Simulation summary

Formula; Space group; Method; Result
Na2WF7; C2/c; r2SCAN+U; Curie–Weiss θ -0.57 K
IrNiCr; P21/m; r2SCAN meta-GGA; "single-crystal elastic constant C44 82.6 GPa; single-crystal elastic constant C55 111 GPa; single-crystal elastic constant C66 104 GPa; single-crystal elastic constant C15 11.8 GPa; single-crystal elastic constant C25 -8.3 GPa; single-crystal elastic constant C35 0.2 GPa"